Q: What does r2SCAN give for near-interfacial O_i defect in an a-HfO₂/a-Al₂O₃ stack (1.8 Å into the amorphous HfO2 from interface 1, bonded to 2 Al + 1 O at charge +2, bonded to 4 Al at charge -2, Fermi level at the VBM of amorphous HfO2, against O2 molecules) (remark: one site in one model; not converged with the cell's size; its depth differs with its charge; not checked against measurements)?
A: The defect formation energy in charge state -1 is 1.94 eV and the defect formation energy in charge state -2 is 2.60 eV.

Q: What does HSE06 give for an O vacancy near the interface of amorphous SiO2 on β-Ga2O3(-201) (5.8 Å into the amorphous SiO2 from interface 2, at a site bonded to 2 Si, Fermi level at the VBM of β-Ga2O3, against O2 molecules) (remark: one site in one model; not converged with the cell's size; not checked against measurements)?
A: The defect formation energy in charge state +2 is 0.55 eV and the defect formation energy in charge state +1 is 4.09 eV.

Q: What does rev-vdW-DF2 give for NH₂ on Mo(321) with preadsorbed ethylbenzene (1.2 molecules/nm²) (1.67 nm² cell, PhEt: ethylbenzene) (remark: this method missed its lab check on clean surfaces)?
A: The formation energy with NH₃(g) and H₂(g) as reference states is -1.68 eV.

Task: estimate the r2SCAN+rVV10//rev-vdW-DF2 result for CH₂OH adsorbed on Ru(0001) precovered with 3.1 Me-amd per nm² (1.59 nm² cell, Me-amd: N,N'-dimethylacetamidinate) (remark: the same calculation in rev-vdW-DF2 missed its lab check on clean surfaces).
Answer: formation energy (gas-phase references: CH₄, H₂O, H₂) 1.13 eV

Q: What does HSE06 give for the F dopant at the O site of amorphous In-Ga-O with cation ratio In:Ga = 2:1 (at an O site originally bonded to Ga at 1.87 Å, Ga at 1.89 Å, In at 2.41 Å, In at 2.47 Å, Fermi level at the conduction band minimum, against ½F2 and ½O2) (remark: a learned potential made the glass; not checked against measurements; one site in one model; includes a lasting rearrangement of the glass)?
A: The formation energy in charge state +1 is -0.45 eV.

Task: estimate the r2SCAN result for interstitial oxygen near the SiO₂/Si(110) heterointerface (3.2 Å into the amorphous SiO2 from interface 1, bonded to 2 Si at charge 0, bonded to 1 H + 1 Si at charge -2, Fermi level at the VBM of Si, against O2 molecules) (remark: one site in one model; its rebonding leaves an atom further out short of a bond; not checked against measurements).
Answer: defect formation energy in charge state -1 -0.94 eV

Q: What does HSE06 give for a Ga vacancy near the interface of Al2O3 on In0.5Ga0.5As(110) (5.0 Å into the In0.5Ga0.5As from interface 1, the upper (110) face of In0.5Ga0.5As against Al2O3, at a site bonded to 4 As, Fermi level at the VBM of In0.5Ga0.5As, against α-Ga) (remark: one site in one model; the defect moves or rebonds away from this site; not converged with the cell's size; a hybrid's energy for a metal is a doubtful reference; not checked against measurements)?
A: The defect formation energy in charge state 0 is 2.98 eV.

Task: estimate the HISS result for O interstitial near the interface of SiO₂ on both c-plane faces of 4H-SiC (model no. 3) (0.3 Å into the 4H-SiC from interface 1, the Si face, (0001), of 4H-SiC against SiO2, bonded to 2 Si at charge 0, bonded to 2 Si at charge -2, Fermi level at the VBM of 4H-SiC, against O2 molecules) (remark: one site in one model; the defect moves or rebonds away from this site; not checked against measurements).
Answer: defect formation energy in charge state 0 0.78 eV

Task: estimate the HISS result for Zn_Al near the a-Al₂O₃/a-In₃GaZn₂O₈ interface (0.3 Å into the amorphous In3GaZn2O8 from interface 1, at a site bonded to 5 O, Fermi level at the VBM of amorphous In3GaZn2O8, against hcp Zn and fcc Al) (remark: one site in one model; not converged with the cell's size; a hybrid's energy for a metal is a doubtful reference; not checked against measurements).
Answer: defect formation energy in charge state +1 4.38 eV

Task: estimate the optB88-vdW//rev-vdW-DF2 result for Co(PF3)3 adsorbed on Co(0001) (remark: the same calculation in rev-vdW-DF2 missed its lab check; a bond is so stretched that an adsorbate may be little more than its pieces; a ligand is bound by another atom than usual; some starts fell apart, so it may be short-lived).
Answer: E_f (vs. Co(s), HF(g), PH₃(g), H₂(g)) -7.73 eV

Task: estimate the HISS result for Zr_Al near the a-ZrO₂/a-Al₂O₃ interface (1.0 Å into the amorphous Al2O3 from interface 1, at a site bonded to 5 O, Fermi level at the VBM of amorphous ZrO2, against hcp Zr and fcc Al) (remark: one site in one model; not converged with the cell's size; a hybrid's energy for a metal is a doubtful reference; not checked against measurements).
Answer: defect formation energy in charge state -1 5.60 eV

Task: estimate the r2SCAN+rVV10//rev-vdW-DF2 result for C2 adsorbed on CsCl-type RuSi(110), Ru/Si termination, Si precoverage 12.3 nm⁻² (0.97 nm² cell) (remark: the same calculation in rev-vdW-DF2 missed its lab check on clean surfaces; the surface itself rearranges).
Answer: formation energy with CH₄(g) and H₂(g) as reference states 4.15 eV and shift in adsorption energy vs. the clean surface (positive if weaker) -0.62 eV

Task: estimate the DD-PBE0 result for an intact O₂ molecule in the interstitial space of amorphous In–Ga–Zn oxide (In/Ga/Zn = 2/1/3) (at a site beside a void where it rests at charge 0 as a triplet O2 molecule, with O bonded to no metal, and O bonded to Zn at 2.39 Å, Fermi level at the conduction band minimum, against O2 gas) (remark: a learned potential made the glass; not checked against measurements, and a related check on crystals missed; without dispersion; one site in one model; includes a lasting rearrangement of the glass).
Answer: formation energy in charge state 0 1.61 eV and formation energy in charge state -1 0.46 eV

Task: estimate the HSE06 (relaxed in HSE06) result for interstitial F in amorphous In-Ga-Zn-O with an In:Ga:Zn atomic ratio of 1:1:2 (at a site where it rests at charge -1 as a fluoride ion, with F bonded to Zn at 1.95 Å, Ga at 2.00 Å, Zn at 2.47 Å, Fermi level at the conduction band minimum, against ½F2) (remark: a learned potential made the glass; not checked against measurements; one site in one model).
Answer: formation energy in charge state -1 -2.91 eV

Q: What does r2SCAN+rVV10//rev-vdW-DF2 give for atomic hydrogen adsorbed on rhodium (111) with hydrogen preadsorbed at 9.9 atoms/nm² (1.01 nm² cell) (remark: the same calculation in rev-vdW-DF2 missed its lab check on clean surfaces; the slab's lower magnetic state isn't used)?
A: The formation energy relative to H₂(g) is -0.60 eV and the shift in adsorption energy vs. the clean surface (positive if weaker) is 0.04 eV.

Q: What does HSE06 give for a-In-Y-O (In:Y = 5:1) containing an H_i defect (mean over sites, Fermi level at the conduction band minimum, against ½H2) (remark: a learned potential made the glass; not checked against measurements; some of its traps are shallow in r2SCAN, and may ionise in a larger cell)?
A: The formation energy in charge state -1 is 0.65 eV.